DFT results

Formula & Space group & Method & Atomic volume [A^3/atom] \\
\hline
WTi$_{2}$VC$_{4}$ & R3m & r²SCAN & 9.9 \\
Ba$_{2}$CaF$_{6}$ & Immm & PBEsol & 17.2 \\
Pd$_{2}$AgAuZn & Cmcm & SG4 & 15.1 \\
ZrTi$_{3}$V$_{8}$N$_{4}$ & I4mm & PBEsol & 11.8 \\